Simulation summary

Q: What does r2SCAN meta-GGA give for orthorhombic Ca2CoIrN2 (space group No. 47)?
A: The modulus of the Co atomic spin moment with SO coupling is 1.47 Bohr magnetons.

Task: estimate the r2SCAN meta-GGA result for monoclinic Cr2Pu5S12 (space group No. 12).
Answer: E_f -1.71 eV per atom

Task: estimate the r2SCAN+rVV10 result for monoclinic BaLa5Sb6 (space group No. 12).
Answer: 5p orbital population per Ba atom (occupied states) 6.0, mean energy of the filled barium 5p states measured from the Fermi level -12.62 eV, 5d orbital population per La atom (occupied states) 2.0, 4f orbital population per La atom (occupied states) 0.1, mean energy of the filled lanthanum 4f states measured from the Fermi level -0.68 eV and 5s orbital population per Sb atom (occupied states) 1.6

Q: What does r2SCAN+U give for rhombohedral CoTi4(PO4)6 (space group No. 148)?
A: The bulk modulus K is 119 GPa.

Task: estimate the r2SCAN meta-GGA result for ZrCuZn2 (space group Cmcm).
Answer: average Zr Bader charge 1.50 e, average Cu Bader charge -0.77 e and average Zn Bader charge -0.36 e

Q: What does r2SCAN meta-GGA give for monoclinic Dy2Cr2C3 (space group No. 12)?
A: The worst-axis ρ0λ is 52.1 ×10⁻¹⁶ Ω m².

Task: estimate the r2SCAN+U result for hexagonal RbNiF3.
Answer: valence band effective density of states Nv at 300 K 1.5e+21 cm^-3, energy separation to the next valence band of the same spin 0.00 eV and energy distance to the opposite-spin VBM 0.14 eV

Task: estimate the r2SCAN+U result for tetragonal K4CuZn3F12 (space group No. 139).
Answer: saturation magnetisation μ_0M_s 0.044 T